{"formula": "C₂FeSc", "sg": "P6₃/mmc", "xc": "DFT (PBEsol)", "ρ_calc [g/cm3]": 5.21, "ΔE vs. competing phases [meV/atom]": 85, "N(EF) [per eV per atom]": 0.55}
{"formula": "Li6BeI8", "sg": "Fm-3m", "case": "(110) surface", "xc": "DFT (r2SCAN)", "surface energy γ [J/m2]": 0.04}
{"formula": "GeSiTi₂", "sg": "P2₁/m", "xc": "DFT (r2SCAN)", "modulus of rigidity [GPa]": 91, "E [GPa]": 226}
{"formula": "ErMo₃", "sg": "P4/n", "xc": "DFT (r2SCAN)", "remark": "4f moments left out", "magnetic moment per atom [μ_B/atom]": 0.00}